Simulation summary

formula & space group & case & functional & remark & result \\
\hline
Ru & P6$_{3}$/mmc & ordered alloy with Re substituting for 1 of 16 Ru atoms, neutral Ru15Re cell of symmetry P-6m2, in tension along [0001], other stresses relaxed & GGA-PBEsol & - & true axial stress σ$_{t}$ under 1% tensile strain 5.97 GPa; true axial stress σ$_{t}$ under 2.5% tensile strain 14.4 GPa; true axial stress σ$_{t}$ under 5% tensile strain 27.1 GPa; true axial stress σ$_{t}$ under 7.5% tensile strain 37.7 GPa; true axial stress σ$_{t}$ under 10% tensile strain 46.1 GPa; true axial stress σ$_{t}$ under 10.6% tensile strain 47.5 GPa \\
tetragonal NbAl$_{3}$ & I4/mmm & D022 structure, in tension along [111], other stresses relaxed & GGA-PBEsol & past the first instability in r2SCAN & true axial stress σ$_{t}$ under 15% tensile strain 21.8 GPa; true axial stress σ$_{t}$ under 17.5% tensile strain 22.3 GPa; true axial stress σ$_{t}$ under 20% tensile strain 22.5 GPa; true axial stress σ$_{t}$ under 22.5% tensile strain 22.5 GPa; true axial stress σ$_{t}$ under 25% tensile strain 22.4 GPa; true axial stress σ$_{t}$ under 27.5% tensile strain 22.1 GPa \\
cubic Al$_{3}$Sc & Pm$\bar{3}$m & L12 structure, under a constant hydrostatic pressure of 8 GPa, in tension along [100], other stresses relaxed, stress and strain counted from the hydrostatic state & RPBE & past the first instability in r2SCAN & true axial stress σ$_{t}$ under 32.5% tensile strain 23.4 GPa; true axial stress σ$_{t}$ under 35% tensile strain 23.3 GPa; true axial stress σ$_{t}$ under 37.5% tensile strain 23.4 GPa; true axial stress σ$_{t}$ under 40% tensile strain 23.6 GPa; true axial stress σ$_{t}$ under 42.5% tensile strain 23.8 GPa; true axial stress σ$_{t}$ under 45% tensile strain 23.9 GPa \\
Ti2AlC & P63/mmc & MAX-phase structure, in tension along [2-1-10], other stresses relaxed & r²SCAN & - & true axial stress σ$_{t}$ under 15% tensile strain 29.9 GPa; true axial stress σ$_{t}$ under 17.5% tensile strain 32.3 GPa; true axial stress σ$_{t}$ under 20% tensile strain 33.6 GPa; true axial stress σ$_{t}$ under 21.2% tensile strain 33.4 GPa; true axial stress σ$_{t}$ under 22.5% tensile strain 30.0 GPa \\
orthorhombic Rh$_{2}$Si & Pnma & Co2Si-type structure, axes b < a < c, in tension along [100], other stresses relaxed & RPBE & - & true axial stress σ$_{t}$ under 1% tensile strain 0.82 GPa; true axial stress σ$_{t}$ under 2.5% tensile strain 1.91 GPa; true axial stress σ$_{t}$ under 5% tensile strain 3.35 GPa; true axial stress σ$_{t}$ under 7.5% tensile strain 4.59 GPa; true axial stress σ$_{t}$ under 10% tensile strain 6.00 GPa; true axial stress σ$_{t}$ under 12.5% tensile strain 7.66 GPa \\
orthorhombic NiGe & Pnma & MnP-type structure, axes b < a < c, in tension along [100], other stresses relaxed & r²SCAN & - & true axial stress σ$_{t}$ under 1% tensile strain 1.40 GPa; true axial stress σ$_{t}$ under 2.5% tensile strain 2.60 GPa; true axial stress σ$_{t}$ under 5% tensile strain 4.81 GPa; true axial stress σ$_{t}$ under 7.5% tensile strain 6.71 GPa; true axial stress σ$_{t}$ under 10% tensile strain 8.11 GPa; true axial stress σ$_{t}$ under 12.5% tensile strain 9.54 GPa \\
tetragonal VAl$_{3}$ & I4/mmm & D022 structure, in tension along [110], other stresses relaxed & RPBE & - & true axial stress σ$_{t}$ under 1% tensile strain 2.59 GPa; true axial stress σ$_{t}$ under 2.5% tensile strain 6.06 GPa; true axial stress σ$_{t}$ under 5% tensile strain 10.8 GPa; true axial stress σ$_{t}$ under 7.5% tensile strain 14.6 GPa; true axial stress σ$_{t}$ under 10% tensile strain 17.4 GPa; true axial stress σ$_{t}$ under 12.5% tensile strain 19.5 GPa \\
cubic ScN & Fm$\bar{3}$m & in tension along [111], other stresses relaxed & r²SCAN & - & true axial stress σ$_{t}$ under 1% tensile strain 4.22 GPa; true axial stress σ$_{t}$ under 2.5% tensile strain 10.5 GPa; true axial stress σ$_{t}$ under 5% tensile strain 20.9 GPa; true axial stress σ$_{t}$ under 7.5% tensile strain 30.9 GPa \\
cubic SiC & F$\bar{4}$3m & in tension along [210], other stresses relaxed & GGA-PBEsol & - & true axial stress σ$_{t}$ under 15% tensile strain 47.3 GPa; true axial stress σ$_{t}$ under 17.5% tensile strain 51.2 GPa; true axial stress σ$_{t}$ under 20% tensile strain 54.2 GPa; true axial stress σ$_{t}$ under 22.5% tensile strain 55.6 GPa; true axial stress σ$_{t}$ under 25% tensile strain 56.8 GPa; true axial stress σ$_{t}$ under 27.5% tensile strain 57.4 GPa \\
PdSi & Pnma & MnP-type structure, axes b < a < c, in tension along [001], other stresses relaxed & GGA-PBEsol & - & true axial stress σ$_{t}$ under 15% tensile strain 11.6 GPa; true axial stress σ$_{t}$ under 17.5% tensile strain 11.4 GPa; true axial stress σ$_{t}$ under 20% tensile strain 9.73 GPa \\
Cu & Fm$\bar{3}$m & ordered alloy with Li substituting for 1 of 16 Cu atoms, neutral Cu15Li cell of symmetry Im-3m, in tension along [110], other stresses relaxed & r²SCAN & - & true axial stress σ$_{t}$ under 8.8% tensile strain 4.80 GPa; true axial stress σ$_{t}$ under 10% tensile strain 4.27 GPa \\
Pd2Si & P-62m & Fe2P-type structure, in tension along [10-10], other stresses relaxed & GGA-PBEsol & past the first instability in r2SCAN & true axial stress σ$_{t}$ under 5% tensile strain 4.94 GPa; true axial stress σ$_{t}$ under 7.5% tensile strain 7.06 GPa; true axial stress σ$_{t}$ under 10% tensile strain 8.24 GPa; true axial stress σ$_{t}$ under 12.5% tensile strain 9.52 GPa; true axial stress σ$_{t}$ under 15% tensile strain 10.8 GPa; true axial stress σ$_{t}$ under 17.5% tensile strain 12.4 GPa \\
ZnO & P63mc & wurtzite structure, in tension along [2-1-13], other stresses relaxed & GGA-PBEsol & - & true axial stress σ$_{t}$ under 15% tensile strain 17.3 GPa; true axial stress σ$_{t}$ under 17.5% tensile strain 19.4 GPa; true axial stress σ$_{t}$ under 19.2% tensile strain 20.0 GPa; true axial stress σ$_{t}$ under 20% tensile strain 19.9 GPa; true axial stress σ$_{t}$ under 20.6% tensile strain 19.6 GPa \\
tetragonal WSi$_{2}$ & I4/mmm & C11b structure, in tension along [111], other stresses relaxed & GGA-PBEsol & - & true axial stress σ$_{t}$ under 1% tensile strain 4.96 GPa; true axial stress σ$_{t}$ under 2.5% tensile strain 11.7 GPa; true axial stress σ$_{t}$ under 5% tensile strain 20.9 GPa; true axial stress σ$_{t}$ under 7.5% tensile strain 28.0 GPa; true axial stress σ$_{t}$ under 10% tensile strain 33.4 GPa \\
cubic LiF & Fm$\bar{3}$m & in tension along [111], other stresses relaxed & GGA-PBEsol & past the first instability in r2SCAN & true axial stress σ$_{t}$ under 32.5% tensile strain 32.7 GPa; true axial stress σ$_{t}$ under 35% tensile strain 33.7 GPa; true axial stress σ$_{t}$ under 37.5% tensile strain 34.5 GPa; true axial stress σ$_{t}$ under 40% tensile strain 35.2 GPa; true axial stress σ$_{t}$ under 42.5% tensile strain 35.6 GPa; true axial stress σ$_{t}$ under 45% tensile strain 35.9 GPa \\
cubic BaF$_{2}$ & Fm$\bar{3}$m & fluorite-type structure, in tension along [110], other stresses relaxed & r²SCAN & past the first instability in r2SCAN & true axial stress σ$_{t}$ under 32.5% tensile strain 8.87 GPa \\
hexagonal ZrB$_{2}$ & P6/mmm & AlB2-type structure, in tension along [2-1-10], other stresses relaxed & GGA-PBEsol & past the first instability in r2SCAN & true axial stress σ$_{t}$ under 12.5% tensile strain 47.9 GPa; true axial stress σ$_{t}$ under 15% tensile strain 53.1 GPa; true axial stress σ$_{t}$ under 17.5% tensile strain 57.1 GPa; true axial stress σ$_{t}$ under 20% tensile strain 60.0 GPa; true axial stress σ$_{t}$ under 22.5% tensile strain 61.9 GPa; true axial stress σ$_{t}$ under 25% tensile strain 62.7 GPa \\
cubic KTaO$_{3}$ & Pm$\bar{3}$m & cubic perovskite structure, in tension along [110], other stresses relaxed & RPBE & past the first instability in r2SCAN & true axial stress σ$_{t}$ under 15% tensile strain 33.3 GPa; true axial stress σ$_{t}$ under 17.5% tensile strain 37.3 GPa; true axial stress σ$_{t}$ under 20% tensile strain 40.8 GPa; true axial stress σ$_{t}$ under 22.5% tensile strain 43.7 GPa; true axial stress σ$_{t}$ under 25% tensile strain 46.2 GPa; true axial stress σ$_{t}$ under 27.5% tensile strain 48.1 GPa \\
cubic BAs & F$\bar{4}$3m & under a constant hydrostatic pressure of 4 GPa, in tension along [100], other stresses relaxed, stress and strain counted from the hydrostatic state & RPBE & - & true axial stress σ$_{t}$ under 1% tensile strain 2.50 GPa; true axial stress σ$_{t}$ under 2.5% tensile strain 6.25 GPa; true axial stress σ$_{t}$ under 5% tensile strain 12.5 GPa; true axial stress σ$_{t}$ under 7.5% tensile strain 18.5 GPa; true axial stress σ$_{t}$ under 10% tensile strain 24.3 GPa; true axial stress σ$_{t}$ under 12.5% tensile strain 29.8 GPa \\
PtCoO2 & R-3m & delafossite structure, in tension along [10-10], other stresses relaxed & RPBE & - & true axial stress σ$_{t}$ under 1% tensile strain 2.34 GPa; true axial stress σ$_{t}$ under 2.5% tensile strain 5.70 GPa; true axial stress σ$_{t}$ under 5% tensile strain 11.0 GPa; true axial stress σ$_{t}$ under 7.5% tensile strain 15.8 GPa; true axial stress σ$_{t}$ under 10% tensile strain 20.1 GPa; true axial stress σ$_{t}$ under 12.5% tensile strain 23.5 GPa \\
Ge & Fd-3m & ordered alloy with O on 1 of 16 Ge sites, neutral Ge15O cell of symmetry Imm2, in tension along [111], other stresses relaxed & RPBE & the cell distorts with no load, and only one orientation of that was followed & true axial stress σ$_{t}$ under 15% tensile strain 8.15 GPa; true axial stress σ$_{t}$ under 17.5% tensile strain 8.30 GPa; true axial stress σ$_{t}$ under 20% tensile strain 8.01 GPa \\
CoSi2 & Fm-3m & fluorite-type structure, in tension along [211], other stresses relaxed & RPBE & past the first instability in r2SCAN & true axial stress σ$_{t}$ under 10% tensile strain 12.5 GPa; true axial stress σ$_{t}$ under 11.2% tensile strain 13.0 GPa; true axial stress σ$_{t}$ under 12.5% tensile strain 14.7 GPa; true axial stress σ$_{t}$ under 15% tensile strain 18.6 GPa; true axial stress σ$_{t}$ under 17.5% tensile strain 21.9 GPa; true axial stress σ$_{t}$ under 20% tensile strain 24.5 GPa \\
orthorhombic Si$_{2}$N$_{2}$O & Cmc2$_{1}$ & sinoite structure, axes c < b < a, in tension along [010], other stresses relaxed & RPBE & - & true axial stress σ$_{t}$ under 15% tensile strain 31.9 GPa; true axial stress σ$_{t}$ under 17.5% tensile strain 35.9 GPa; true axial stress σ$_{t}$ under 20% tensile strain 39.4 GPa; true axial stress σ$_{t}$ under 22.5% tensile strain 42.3 GPa; true axial stress σ$_{t}$ under 25% tensile strain 44.7 GPa; true axial stress σ$_{t}$ under 27.5% tensile strain 45.9 GPa \\
cubic Rh & Fm$\bar{3}$m & under a constant hydrostatic pressure of 4 GPa, in tension along [111], other stresses relaxed, stress and strain counted from the hydrostatic state & GGA-PBEsol & past the first instability in r2SCAN & true axial stress σ$_{t}$ under 25% tensile strain 45.9 GPa; true axial stress σ$_{t}$ under 27.5% tensile strain 44.8 GPa \\
orthorhombic HfSi$_{2}$ & Cmcm & C49 structure, axes c < a < b, in tension along [100], other stresses relaxed & RPBE & past the first instability in r2SCAN & true axial stress σ$_{t}$ under 12.5% tensile strain 16.7 GPa; true axial stress σ$_{t}$ under 15% tensile strain 18.6 GPa; true axial stress σ$_{t}$ under 17.5% tensile strain 19.9 GPa; true axial stress σ$_{t}$ under 20% tensile strain 20.8 GPa; true axial stress σ$_{t}$ under 21% tensile strain 20.9 GPa; true axial stress σ$_{t}$ under 22.5% tensile strain 20.7 GPa \\
hexagonal BeO & P6$_{3}$mc & wurtzite structure, in tension along [2-1-10], other stresses relaxed & r²SCAN & past the first instability in r2SCAN & true axial stress σ$_{t}$ under 22.5% tensile strain 45.1 GPa; true axial stress σ$_{t}$ under 25% tensile strain 45.7 GPa; true axial stress σ$_{t}$ under 27.5% tensile strain 45.7 GPa; true axial stress σ$_{t}$ under 30% tensile strain 45.2 GPa; true axial stress σ$_{t}$ under 32.5% tensile strain 44.1 GPa \\
cubic SrF$_{2}$ & Fm$\bar{3}$m & fluorite-type structure, in tension along [110], other stresses relaxed & RPBE & - & true axial stress σ$_{t}$ under 1% tensile strain 0.65 GPa; true axial stress σ$_{t}$ under 2.5% tensile strain 1.57 GPa; true axial stress σ$_{t}$ under 5% tensile strain 2.95 GPa; true axial stress σ$_{t}$ under 7.5% tensile strain 4.10 GPa; true axial stress σ$_{t}$ under 10% tensile strain 5.04 GPa; true axial stress σ$_{t}$ under 12.5% tensile strain 5.80 GPa \\
cubic TaC & Fm$\bar{3}$m & in tension along [110], other stresses relaxed & RPBE & past the first instability in r2SCAN & true axial stress σ$_{t}$ under 25% tensile strain 53.1 GPa; true axial stress σ$_{t}$ under 27.5% tensile strain 54.4 GPa; true axial stress σ$_{t}$ under 30% tensile strain 55.8 GPa; true axial stress σ$_{t}$ under 32.5% tensile strain 56.9 GPa; true axial stress σ$_{t}$ under 35% tensile strain 57.4 GPa; true axial stress σ$_{t}$ under 37.5% tensile strain 57.4 GPa \\
cubic NaCl & Fm$\bar{3}$m & in tension along [110], other stresses relaxed & RPBE & - & true axial stress σ$_{t}$ under 1% tensile strain 0.30 GPa; true axial stress σ$_{t}$ under 2.5% tensile strain 0.71 GPa; true axial stress σ$_{t}$ under 5% tensile strain 1.34 GPa; true axial stress σ$_{t}$ under 7.5% tensile strain 1.86 GPa; true axial stress σ$_{t}$ under 10% tensile strain 2.32 GPa; true axial stress σ$_{t}$ under 12.5% tensile strain 2.68 GPa \\
cubic CuI & F$\bar{4}$3m & in tension along [110], other stresses relaxed & r²SCAN & - & true axial stress σ$_{t}$ under 1% tensile strain 0.44 GPa; true axial stress σ$_{t}$ under 2.5% tensile strain 1.08 GPa; true axial stress σ$_{t}$ under 5% tensile strain 2.07 GPa; true axial stress σ$_{t}$ under 7.5% tensile strain 2.95 GPa; true axial stress σ$_{t}$ under 10% tensile strain 3.69 GPa; true axial stress σ$_{t}$ under 12.5% tensile strain 4.23 GPa \\
cubic FeAl & Pm$\bar{3}$m & in tension along [111], other stresses relaxed & r²SCAN & a lower, probably false magnetic state was set aside; run without spin, though a magnetic state lies lower at the highest stress & true axial stress σ$_{t}$ under 1% tensile strain 3.70 GPa; true axial stress σ$_{t}$ under 2.5% tensile strain 8.65 GPa; true axial stress σ$_{t}$ under 5% tensile strain 15.5 GPa; true axial stress σ$_{t}$ under 7.5% tensile strain 20.8 GPa; true axial stress σ$_{t}$ under 10% tensile strain 24.8 GPa; true axial stress σ$_{t}$ under 12.5% tensile strain 27.6 GPa \\
cubic BP & F$\bar{4}$3m & in tension along [111], other stresses relaxed & RPBE & - & true axial stress σ$_{t}$ under 15% tensile strain 33.2 GPa; true axial stress σ$_{t}$ under 17.5% tensile strain 32.2 GPa \\